Computed values

| formula | system | theory | remark | electric displacement field at the center of the film [μC cm⁻²] |
|---|---|---|---|---|
| a shorted capacitor of wurtzite Ga0.67Sc0.33N (0001) between Ti-ended TiB2(0001) electrodes | 8 cation planes thick, ordered alloy with zigzag chains of the rarer cation, AlB2-type TiB2 strained to fit the film, single domain | r²SCAN+rVV10 | not checked against measurements; the electrode is strained by up to 5.3%; an interface reacted; rough, as the potential in the film isn't linear | 119.2 |
| wurtzite GaN (0001) film sandwiched between short-circuited NiO2-terminated LaNiO3(001) electrodes | film of 8 cation planes, electrodes of cubic perovskite LaNiO3 strained to match it, single polarization domain | r²SCAN+rVV10 | not checked against measurements; an electrode reconstructed; an interface reacted; sensitive to spin | 133.4 |
| shorted metal-ferroelectric-metal structure of Pca2_1 Hf0.5Zr0.5O2(001) with Mo(110) as top and bottom electrodes | 8 cation planes thick, ordered alloy, bcc Mo strained to fit the film, abrupt single-domain model, polarization counted from cubic fluorite, with Mo in place of all the outermost cations and 1 O added for each outermost cation at its top interface, polarized away from the top interface | r²SCAN+rVV10 | not checked against measurements; sensitive to spin; the film became distorted at an interface | 38.1 |
| ferroelectric o-phase (Pca21) Hf0.5Zr0.5O2 (001) layer between two grounded O-terminated RuO2 (100) contacts | 8 cation planes thick, ordered alloy, rutile RuO2 strained to fit the film, abrupt single-domain model, polarization counted from cubic fluorite, with 1/2 O added for each outermost cation at its top interface, polarized away from the top interface | r²SCAN+rVV10 | not checked against measurements; sensitive to spin; the film became distorted at an interface | 25.5 |